Computed values

[RPBE//rev-vdW-DF2] SiH₃Cl(a) → SiH₂Cl(a) + H(a) on the Mo(111) facet (remark: it probably has a faster way to split): barrier height from the adsorbed reactant to the transition state = 0.03 eV, transition-state level on the energy profile, with the gas-phase reactant as zero = -1.12 eV
[RPBE//rev-vdW-DF2] HCOOH(a) → HCO(a) + OH(a) on the rhodium (111) surface: barrier height from the adsorbed reactant to the transition state = 0.79 eV, transition-state level on the energy profile, with the gas-phase reactant as zero = 0.71 eV
[r2SCAN+rVV10//rev-vdW-DF2] cyclo[CH₂CH₂CH₂CH₂CH₂CH]* → cyclo[CH₂CH₂CH₂CH₂CHCH]* + H* on Ru(101̄5) (remark: the same calculation in rev-vdW-DF2 missed its lab check): barrier height from the adsorbed reactant to the transition state = 0.11 eV
[RPBE//rev-vdW-DF2] the reaction IrI3* → IrI2* + I* on Si-terminated IrSi(011) (axes b < a < c): barrier height from the adsorbed reactant to the transition state = 0.25 eV
[RPBE//rev-vdW-DF2] fragmentation of adsorbed Al(C₂H₅)I into AlI and C₂H₅ adspecies on Al-terminated Al₃Ti(110): barrier height from the adsorbed reactant to the transition state = 0.50 eV
[RPBE//rev-vdW-DF2] reaction MoH(NH2)Cp2* → MoHCp2* + NH2* on Mo/N-terminated β-Mo2N(001): barrier height from the adsorbed reactant to the transition state = 0.67 eV
[r2SCAN+rVV10//rev-vdW-DF2] reaction SiCl2* → SiCl* + Cl* on Ni/Si-terminated NiSi(111) precovered with 3.5 Cl per nm², surface cell area 1.16 nm² (remark: the same calculation in rev-vdW-DF2 missed its lab check on clean surfaces' barriers; the saddle has no imaginary mode on a rigid slab; the surface itself rearranges; the layer rearranges into a higher form than its reference, and a lower one may exist): barrier height from the adsorbed reactant to the transition state = 0.23 eV, reverse activation energy relative to the separately adsorbed products = 0.95 eV, transition-state destabilisation relative to the clean surface, both energies referenced to the gas (positive = less stable) = 0.43 eV
[RPBE//rev-vdW-DF2] CHNH* dissociation to CH* and NH* on the silicon-terminated hexagonal MoSi₂(101̄1) surface (remark: the barrier may be too low, as DFT didn't follow the whole path): barrier height from the adsorbed reactant to the transition state = 1.16 eV
[r2SCAN+rVV10//rev-vdW-DF2] the reaction SiCl2OCH3* → SiClOCH3* + Cl* on Si-terminated NbSi2(10-12) (remark: the same calculation in rev-vdW-DF2 missed its lab check; the surface itself rearranges): barrier height from the adsorbed reactant to the transition state = 0.52 eV
[RPBE//rev-vdW-DF2] reaction Al(hfac)Cl* → Al(hfac)* + Cl* on Al-terminated θ-CuAl2(001), hfac: hexafluoroacetylacetonate (remark: the top lies below the separated reactants or products): barrier height from the adsorbed reactant to the transition state = 0.71 eV
[RPBE//rev-vdW-DF2] IrO₃(a) → IrO₂(a) + O(a) on the Ir(211) facet: barrier height from the adsorbed reactant to the transition state = 0.29 eV
[r2SCAN+rVV10//rev-vdW-DF2] CH₃CCH* → CH₃CC* + H* on the Al-terminated RuAl(100) surface (remark: the same calculation in rev-vdW-DF2 missed its lab check; the program warned about an electronic state): barrier height from the adsorbed reactant to the transition state = 0.77 eV